Calculated properties

According to PET-MAD-S 1.6 (machine-learned potential), ordered Ga0.5Al0.5As0.5Sb0.5 (R3m, no. 160) has a shear modulus (Hill average) of 33.60 GPa, a Young's modulus (Hill average) of 84.67 GPa, an elastic constant C11 of 108.6 GPa, an elastic constant C12 of 36.70 GPa, an elastic constant C13 of 29.76 GPa and an elastic constant C33 of 119.9 GPa.